Computed values

RPBE run on IrO2, (100) film, about 11 Å thick, with S for the outermost O finished: WF = 5.3 eV